DFT results

hydrogenated amorphous silicon nitride (SiN:H) with 20% H (modelled as Si44N62H26), reaction Si-H + H2 → Si-H + H2 of one molecule with one Si-H bond, at one 1.48 Å bond picked for a low transition state, with the attacked Si bonded to 1 H and 3 N, and the leaving H to 1 Si; r2SCAN+rVV10 (remark: the glass is a bond-switching model); calculated supercell bandgap at the Γ point prior to insertion of the molecule: 4.00 eV; calculated supercell band gap at Γ with the unreacted molecule nearby: 4.13 eV; calculated Γ-point band gap of the cell at the transition state: 4.16 eV; calculated Γ-point electronic gap of the cell in the reaction's final state: 4.00 eV
diamond cubic Si [Fd-3m], Zn on Si's site next to interstitial F, charge 0, spin 1/2, about Cs symmetry, nucleus: Si with 4 Si at 2.35 to 2.36 Å, 3.68 Å from the atom with the most spin; HSE06 (remark: the isotropic part lacks core polarization); weakest principal silicon-29 hyperfine coupling: -16.9 MHz; median-magnitude eigenvalue of A(²⁹Si): -17.8 MHz; ²⁹Si A-tensor eigenvalue of greatest magnitude: -35.9 MHz